{"formula": "Be4FeSi", "sg": "F-43m", "xc": "AM05", "remark": "doubtful", "mean electron mass [electron masses]": 0.86}
{"formula": "LaAu4Sn", "sg": "F-43m", "xc": "MS0", "density of states within about 0.2 eV of the Fermi level [states/eV per atom]": 0.368}